First-principles data

Compound & Symmetry & Case & Theory & Remark & Result & experimental value \\
\hline
TaNb3Si3Ge & No. 6 & uniaxially strained by +1.2% along [001] & DFT (PBEsol) & - & calculated energy band gap 0.0 eV & - \\
WZrSiGe & No. 25 & - & PET-MAD-S 1.6 (machine-learned potential) & doubtful: it relaxed to a cell whose proportions differ from the given one's by over 8% & softest optical mode frequency at q = 0 (negative if unstable) 111.3 1/cm & - \\
NiCuAl2 & No. 123 & keeping the RuCuAl2 lattice & DFT-LDA & doubtful & Fermi-surface average of vF 9.910 10⁵ m/s & - \\
NbMn2Al & No. 225 & - & SevenNet-l3i5 (machine-learned potential) & - & average volume per atom 14 Å³ per atom & - \\
Sn3GeO8 & C2/m & +3% biaxial strain in the (001) plane & DFT (PBEsol) & - & calculated minimum direct energy gap 0.557 eV & - \\
RuV3O8 & Cmmm & -1% uniaxial strain along [001] & DFT (PBE) & doubtful & density of states within about 0.4 eV of the Fermi energy 0.540 states/eV per atom; spin polarization P close to the Fermi level 44.52 %; largest atomic spin magnetic moment 0.579 μB; strain energy per atom 0.730 meV per atom; tension-positive uniaxial stress -2.212 GPa & - \\
Ga4I7 & No. 166 & - & DFT (r2SCAN) & - & me* 0.42 mₑ & - \\
TaCrN2 & No. 156 & - & DFT (PBEsol) & - & density of states within about 0.2 eV of the Fermi energy 0.471 states/eV per atom; Fermi-surface average of vF 3.701 10⁵ m/s; spin polarization P close to the Fermi level -7.26 %; largest atomic spin magnetic moment 1.460 μB & - \\
LiFeN & No. 186 & uniaxially strained by +0.75% along [0001] & DFT (PBEsol) & doubtful: the gap is so narrow that the bands may be crossed or inverted & calculated minimum direct energy gap 0.550 eV & - \\
Co & No. 225 & - & DFT (PBE) & - & lattice constant a 3.518 angstrom; calculated density 8.990 g/cm^3; nearest-neighbor distance averaged over all atoms 2.488 angstrom; shortest bond length from Co to its first coordination sphere 2.488 angstrom; maximum first-shell bond length around cobalt 2.488 angstrom & a = 3.545 Å (fcc, bulk), density = 8.8 g/cm³ (fcc, 298 K) \\
SnF2Br2 & No. 65 & -1.2% biaxial strain parallel to (010) & rVV10 & - & me* 0.32 mₑ & - \\
Al2AsSb & No. 156 & uniaxially strained by +2% along [1-100] & DFT-LDA & - & strain energy per atom 2.818 meV per atom; tension-positive uniaxial stress 1.811 GPa & - \\